DFT results

Task: estimate the DFT (PBEsol) result for orthorhombic iron(II) disulfide.
Answer: calculated direct gap E$_g$,dir 1.288 eV

Task: estimate the DFT (r2SCAN) result for zinc sulphide [No. 156].
Answer: lattice parameter a 3.809 Å, lattice parameter c 31.12 Å, density ρ 4.138 g cm⁻³, ⟨d$_{NN}$⟩ 2.333 Å, shortest S–neighbor distance in the first coordination shell 2.332 Å and longest S bond length in the first coordination shell 2.338 Å
When ZnS (phase not stated) is measured, the density is 4.09 g/cm³ (Irtran 2).

Q: What does DFT (PBE) give for La2RuAlO6 [P4/mmm] (remark: doubtful)?
A: The highest spin magnetic moment among all atomic sites is 0.001 μB.

Q: What does DFT (LDA) give for Ti$_3$NbO$_8$ [No. 12]?
A: The highest spin magnetic moment among all atomic sites is 0.000 μB.

Task: estimate the DFT (PBE) result for NbCo$_3$Li$_2$O$_8$ [No. 186] (+1.2% uniaxial strain along [11-20]) (remark: doubtful).
Answer: electron band mass 4.55 m_e

Q: What does DFT (r2SCAN) give for TiNbO4 [P-421m] (remark: doubtful)?
A: The E$_{form}$ is -3.04 eV atom⁻¹.

Q: What does PBEsol+D3 give for ZnCdTe$_2$ [No. 156] (+1.5% biaxial strain in the (0001) plane, other dimensions held)?
A: The electron band mass is 0.09 m_e.

Q: What does GFN1-xTB (tight binding) give for B20 CoSi [P213] (+1.2% biaxial strain in the (001) plane)?
A: The strain energy E$_s$ is 3.377 meV/atom and the ⟨σ$_∥$⟩ (tension positive) is 3.835 GPa.

Task: estimate the DFT (PBEsol) result for CaCu5-type lanthanum pentanickel (+0.8% biaxial strain in the (0001) plane).
Answer: average DOS within approximately ±0.2 eV of the Fermi level 1.016 states/eV per atom, spin polarization ratio near the Fermi energy -27.61 %, highest spin magnetic moment among all atomic sites 0.353 μB, strain energy E$_s$ 1.403 meV/atom and ⟨σ$_∥$⟩ (tension positive) 2.090 GPa

Task: estimate the revPBE result for HfTi [Pm-3m].
Answer: average DOS within approximately ±0.2 eV of the Fermi level 2.149 states/eV per atom and mean Fermi velocity ⟨v$_F$⟩ 3.042 10⁵ m/s

Task: estimate the DFT (PBEsol) result for L10 CuNi (-2.4% biaxial strain in the (001) plane).
Answer: relative change in the (001) interplanar spacing 3.107 %

Task: estimate the DFT (PBEsol) result for ZrHfSrBaO$_6$ [No. 47].
Answer: volume per atom 14.3 Å³/atom

Task: estimate the SevenNet-0 (machine-learned potential) result for β-MgPd3 [Pm-3m].
Answer: E$_{form}$ -0.49 eV atom⁻¹

Task: estimate the WC result for YGaN$_2$ [No. 160].
Answer: harmonic mean of the directional hole effective masses 2.274 m_e

Task: estimate the PET-OMAD-S (machine-learned potential) result for ZnIn2Se4 [I-4] (+2% biaxial strain in the (001) plane, other dimensions held).
Answer: lowest zone-center optical phonon frequency (negative if imaginary) 65.79 1/cm

Q: What does DFT (PBE) give for L11 PtCo [No. 166] (spins alternating (10-11) planes) (remark: doubtful: it includes the strain energy of another functional's geometry)?
A: The total energy with respect to the ferromagnetically initialised solution is 210.8 meV per Co atom.